Q: What does harmonic transition-state theory on optB88-vdW//rev-vdW-DF2 give for the reaction CH3OH* + Br* → CH3O* + HBr* on Mo(321) precovered with 6.3 Br per nm² (surface cell area 1.11 nm²) (remark: the same calculation in rev-vdW-DF2 missed its lab check on clean surfaces' barriers)?
A: The log10(kf/s⁻¹) at 200 °C, per site at unit coverages is 5.8, the log10(kf/s⁻¹) at 300 °C, per site at unit coverages is 7.0, the log10(kf/s⁻¹) at 400 °C, per site at unit coverages is 7.8 and the log10 of the reverse reaction rate per site in s⁻¹ at unit coverages and 300 °C is 9.5.

Q: What does r2SCAN+rVV10 give for wurtzite AlN co-doped with Be (8.33% of cation sites) and Zr (8.33% of cation sites) (0 GPa, one Al40Be4Zr4N48 quasirandom supercell, spatially uniform +P to −P switching through P6_3/mmc)?
A: The transition-state volume per cation is 20.03 Å³, the (c/a)_TS is 1.287 and the computed E_gap (at the transition state) is 2.26 eV.

Task: estimate the r2SCAN+rVV10 result for a single C adatom on bare CoSi2(111), ending in a Si-Co-Si trilayer (remark: this method missed its lab check on barriers).
Answer: adatom migration barrier for hopping in the most favorable direction 0.632 eV

Task: estimate the r²SCAN result for an In atom (bonded to 5 O; to 6 O without the defect; 2.69 Å from the defect) at an O vacancy (charge +2; the missing O was bonded to 3 In; nearest metals In at 2.3 Å, In at 2.7 Å, In at 2.8 Å, Zn at 2.9 Å and Zn at 3.0 Å) in amorphous indium-zinc oxide (2:1 In:Zn) (remark: not checked against measurements; a learned potential made the glass; includes a lasting rearrangement of the glass; without the cell's charged background, about 0.2 eV higher per unit of positive charge; with the core hole its sign may differ).
Answer: In 1s binding energy shift without final-state effects, relative to the In average in the defect-free film 0.15 eV and change in the atom's initial-state In 1s binding energy on introducing the defect 0.31 eV

Task: estimate the r2SCAN with HSE06 band edges result for a Ta-on-Ba substitution in rhombohedral TiBaO3 (using elemental reference phases for the atomic chemical potentials) (remark: not checked against measurements).
Answer: formation energy with the Fermi level at midgap 0.82 eV and favored charge state for the Fermi level at the gap center 3 e

Task: estimate the r²SCAN result for the 11 O atoms (those within 4 Å of the defect) at an O vacancy (charge +2; the missing O was bonded to 2 In and 1 Zn; nearest metals In at 2.4 Å, In at 2.4 Å, Zn at 2.7 Å, Zn at 3.0 Å and Zn at 3.4 Å) in amorphous indium-zinc oxide (1:3 In:Zn) (remark: not checked against measurements; a learned potential made the glass; without the cell's charged background, about 0.2 eV higher per unit of positive charge).
Answer: average O 1s XPS binding-energy shift (initial-state approximation, referenced to the same atoms without the defect) -0.04 eV

Q: What does HSE06 on r2SCAN geometries give for an O atom (bonded to 2 Ga and 1 Zn; 3.92 Å from the defect) at interstitial H (charge -1; as a hydroxyl; nearest metals Ga at 2.4 Å, Ga at 2.4 Å, Ga at 2.7 Å, Zn at 2.8 Å and Ga at 3.1 Å) in amorphous gallium-zinc oxide (2:1 Ga:Zn) (remark: such values missed their lab check; a learned potential made the glass; metals trap two of the electrons; includes a lasting rearrangement of the glass)?
A: The ¹⁷O NMR quadrupolar coupling parameter C_Q is 5.42 MHz.

Task: estimate the B2GP-PLYP-D3(BJ)//ωB97X-D3(BJ) result for dissociative electron attachment to gas-phase Cr(CO)4(PF3) producing Cr(CO)3(PF3)⁻ and CO (remark: not checked against measurements).
Answer: thermochemical onset at 0 K -0.19 eV

Q: What does r²SCAN give for an O atom (bonded to 2 Ga and 1 Zn; 3.67 Å from the defect) at interstitial H (charge +1; as a hydroxyl; nearest metals Ga at 2.4 Å, Ga at 2.4 Å, Ga at 2.5 Å, Ga at 2.9 Å and Zn at 3.1 Å) in amorphous gallium-zinc oxide (5:1 Ga:Zn) (remark: not checked against measurements; a learned potential made the glass; without the cell's charged background, about 0.2 eV higher per unit of positive charge; with the core hole its sign may differ)?
A: The O 1s binding energy shift without final-state effects, relative to the O average in the defect-free film is 0.14 eV and the change in the atom's initial-state O 1s binding energy on introducing the defect is 0.20 eV.

Task: estimate the RPBE//rev-vdW-DF2 result for Al(C2H5)2(dmap) adsorbed on Al-terminated NiAl(100) (dmap: 1-dimethylamino-2-propoxide) (remark: the same calculation in rev-vdW-DF2 missed its lab check).
Answer: chemisorption or physisorption energy (negative if bound) -0.42 eV and formation energy (reference states: Al(s), CH4(g), H2O(g), NH3(g), H2(g)) 7.36 eV

Q: What does HSE06 on r2SCAN geometries give for AlP (F-43m) with Si replacing 3.12% of the Al atoms (7.6×10²⁰ cm⁻³) (periodically doped with neutral impurities, r2SCAN cell parameters from before doping, excluding SOC) (remark: not checked against measurements)?
A: The Fermi energy measured from the bottom of the conduction band in the dopant-free host with as many added electrons and a uniform neutralizing background is 0.369 eV.

Q: What does GGA-PBEsol give for Co diffusion along the Σ27 (115)[1-10] symmetric tilt grain boundary in fcc Cu (remark: the same calculation in r2SCAN missed its lab check)?
A: The diffusion activation energy along [1-10], including any defect formation is 1.49 eV and the diffusion activation energy along [55-2], including any defect formation is 1.73 eV.